Calculated properties

Formula; Space group; Method; Remark; Energy of mixing from TiO2 and HfO2 in the P42/mnm structure [meV/atom]
HfTi3O8; Immm; MACE-MPA-0 (machine-learned potential); doubtful: the cell and its end members may not have kept one structure; 16.61
HfTiO4; I41md; RPBE; doubtful: it includes the strain energy of another functional's geometry; 19.54